DFT results

Cl_O in a-InGaZnO4 (cooling rate 270 K/ps), at an O position whose bonds measured 1.90 and 2.04 Å to Ga and 2.12 and 2.30 Å to In before the defect was created by hybrid DFT (HSE06) (remark: a learned potential made the glass; not checked against measurements; one site in one model; includes a lasting rearrangement of the glass) => Fermi level, counted upwards from the conduction band minimum, at which the ion takes two electrons and parts into a neutral O vacancy and a distant ion (charge +1) 0.31 eV
F on O's site in amorphous In-Ga oxide (In:Ga = 1:2), at an O site originally bonded to Ga at 1.94 Å, Ga at 1.97 Å, In at 2.19 Å by hybrid DFT (HSE06) (remark: a learned potential made the glass; not checked against measurements; one site in one model) => Fermi level, counted upwards from the conduction band minimum, at which the ion takes two electrons and parts into a neutral O vacancy and a distant ion (charge +1) 0.90 eV
chlorine incorporated in place of oxygen in an amorphous Ga-Zn-O network (Ga-to-Zn ratio of 2 to 1), at an O site with original bond lengths of 1.84 and 1.88 Å (Ga–O) and 1.96 Å (Zn–O) by hybrid DFT (HSE06) (remark: a learned potential made the glass; not checked against measurements; one site in one model) => Fermi level, counted upwards from the conduction band minimum, at which the ion takes two electrons and parts into a neutral O vacancy and a distant ion (charge +1) 0.06 eV
substitutional chlorine impurity (Cl_O) in amorphous In-Ga-Zn-O of composition In:Ga:Zn = 1:3:2, first coordination shell of the O site before defect formation: Ga 1.79 Å, Zn 1.94 Å, Zn 2.10 Å, In 2.41 Å by HISS (remark: a learned potential made the glass; not checked against measurements; one site in one model; includes a lasting rearrangement of the glass) => Fermi level, counted upwards from the conduction band minimum, at which the ion takes two electrons and parts into a neutral O vacancy and a distant ion (charge +1) -0.72 eV